DFT results

* ScInN2 [I41/amd], (001) surface, 6.8 Å film: PET-OMat-S (machine-learned potential) surface energy 0.91 J/m²
* B2 WMo [Pm-3m], (110) surface plane, 8.9 Å slab: PET-MAD-S 1.6 (machine-learned potential) surface energy 3.24 J/m²
* bcc Fe [Im-3m], (111) surface, 4.9 Å film: PW91 (remark: doubtful: it includes the strain energy of another functional's geometry) surface energy 2.94 J/m² [lab value: Fe (Im-3m): mean surface energy = 1.95 J/m² (in ultra high vacuum or helium)]
* KI [Fm-3m], (001) surface, 14.0 Å film: DFT-LDA (remark: doubtful: it includes the strain energy of another functional's geometry) surface energy 0.15 J/m² [lab value: surface energy = 0.139 J/m² ((001) face, extrapolated to 0 K, cleavage or contact angle)]
* KZn₂Ga₂ [P4/nmm], (100) surface plane, 8.9 Å slab: SevenNet-l3i5 (machine-learned potential) surface energy 0.35 J/m²
* GaAl₄Sb₅ [Imm2], (100) surface plane, 6.5 Å slab: PET-OMAD-S+D3(BJ) (machine-learned potential) surface energy 0.84 J/m²
* MnP-type CrP [Pnma], (010) surface, 4.5 Å film: MACE-MPA-0 (machine-learned potential) surface energy 1.91 J/m²
* PdTe2 [Pa-3], (001) surface, 6.6 Å film: PET-MAD-S 1.6 (machine-learned potential) surface energy 0.18 J/m²
* PdNi [R-3m], (10-10) surface plane, 5.4 Å slab: MACE-MPA-0 (machine-learned potential) surface energy 1.65 J/m²
* zinc-blende gallium(III) nitride, (110) surface plane, 7.9 Å slab: Tersoff (force field) surface energy 2.06 J/m²
* CoPd₃Ni₂ [C2/m], (100) surface plane, 19.2 Å slab: PET-OMat-S (machine-learned potential) surface energy 1.38 J/m²
* beta1-Cu₃Al [Fm-3m], (110) surface plane, 4.1 Å slab: DFT (PBE) surface energy 1.33 J/m²